compound	system	theory	on-site force constant of C (softest direction) [eV/Å²]	on-site force constant of C (intermediate direction) [eV/Å²]	on-site force constant of C (stiffest direction) [eV/Å²]
tetragonal germanium(IV) oxide	point defect $\mathrm{C_{O}}$, charge -1, 1 unpaired electron	r2SCAN	7.9	29.1	44.1